{"compound": "Si6Ge5Sn", "space_group": "Pm, no. 6", "system": "neutral interstitial Li atom, 24-atom cell, from the pure elements", "method": "optB88-vdW", "remark": "doubtful: it includes the strain energy of another functional's geometry", "energy of formation [eV]": 0.43}
{"compound": "Mg2Al2Se3Te2", "space_group": "P-3m1", "system": "neutral Te vacancy, 63-atom cell, from the pure elements", "method": "rVV10", "energy of formation [eV]": 2.77}
{"compound": "Sc3Y5Sb8", "space_group": "R-3m, no. 166", "system": "neutral Sb monovacancy (next to 3 Sc and 3 Y), 32-atom cell, from the pure elements", "method": "DFT-PBEsol", "energy of formation [eV]": 3.09}
{"compound": "NiIr3La2P4", "space_group": "P-4m2, no. 115", "system": "neutral Ir monovacancy (5-fold site), 40-atom cell, from the pure elements", "method": "r²SCAN+SOC", "energy of formation [eV]": 1.88}
{"compound": "barium hexaboride (BaB6)", "space_group": "Pm-3m, no. 221", "system": "neutral interstitial B, 28-atom cell, B-rich", "method": "SG4", "remark": "doubtful: it includes the strain energy of another functional's geometry", "energy of formation [eV]": 3.56}
{"compound": "Ag3GeS4", "space_group": "I-42m", "system": "neutral He interstitial, 32-atom cell, from the pure elements", "method": "mBEEF", "remark": "doubtful: it includes the strain energy of another functional's geometry", "energy of formation [eV]": 0.68}
{"compound": "LuSi2TaO8", "space_group": "I-4m2, no. 119", "system": "neutral O monovacancy (site 2 of 2), 36-atom cell, from the pure elements", "method": "SOGGA", "remark": "doubtful: it includes the strain energy of another functional's geometry", "energy of formation [eV]": 5.31}
{"compound": "AgRh4La2As3", "space_group": "P-4m2, no. 115", "system": "neutral Rh monovacancy (site 1 of 3), 30-atom cell, from the pure elements", "method": "MACE-MPA-0 (machine-learned potential)", "energy of formation [eV]": 1.39}
{"compound": "TiZrMg2N4", "space_group": "P2/m, no. 10", "system": "neutral Zr monovacancy, 48-atom cell, from the pure elements", "method": "PET-OMat-S (machine-learned potential)", "energy of formation [eV]": 10.16}
{"compound": "RuNbK2O6", "space_group": "Fm-3m, no. 225", "system": "neutral K monovacancy, 30-atom cell, from the pure elements", "method": "MACE-MPA-0 (machine-learned potential)", "energy of formation [eV]": 3.40}
{"compound": "Hf4SnSe9Te", "space_group": "Cm", "system": "neutral Se vacancy (site 9 of 9), 30-atom cell, from the pure elements", "method": "HSE06+D3(BJ)", "remark": "doubtful: it includes the strain energy of another functional's geometry", "energy of formation [eV]": 3.63}
{"compound": "hP16-tungsten triboride", "space_group": "P63/mmc, no. 194", "system": "neutral W monovacancy (site 1 of 2), 48-atom cell, B-rich", "method": "DFT-PBEsol", "energy of formation [eV]": 4.64}
{"compound": "Ga3InN2As2", "space_group": "Pm, no. 6", "system": "neutral Ga monovacancy (site 1 of 3), 32-atom cell, from the pure elements", "method": "DFT (LDA)", "remark": "doubtful: it includes the strain energy of another functional's geometry", "energy of formation [eV]": 1.90}
{"compound": "Ni4ZrHf", "space_group": "F-43m, no. 216", "system": "neutral Ni on the Zr site, 24-atom cell, from the pure elements", "method": "r²SCAN+rVV10", "energy of formation [eV]": -0.16}
{"compound": "ZrY6O12", "space_group": "R-3, no. 148", "system": "neutral interstitial O, 38-atom cell, from the pure elements", "method": "MACE-MPA-0 (machine-learned potential)", "energy of formation [eV]": 0.27}
{"compound": "ScNaRb2Br6", "space_group": "I4/m, no. 87", "system": "neutral interstitial H atom, 30-atom cell, from the pure elements", "method": "DFT-HSE06", "remark": "doubtful: it includes the strain energy of another functional's geometry", "energy of formation [eV]": 2.41}